When the sodium vanadium manganese hydride Na$_2$VMnH$_6$ (No. 128) is calculated with r2SCAN+rVV10, the largest atomic moment is 3.58 μB, the magnetisation is 0.00 T and the lead of parallel spins over the best other order is -8 meV per magnetic atom.
We ran G0W0 with spin-orbit coupling on GaAlTeS (R3m) and found that its calculated band gap is 1.4 eV.
When the gold zirconium titanium oxide Au$_2$ZrTiO$_5$ (No. 1) is calculated with r2SCAN+U, the formation energy is -2.4 eV per atom.
When the (10$\bar{1}$0) face of iron nickel boride FeNi$_6$B$_3$ (No. 186) is calculated with DFT-PBEsol, the surface energy is 2.5 J/m².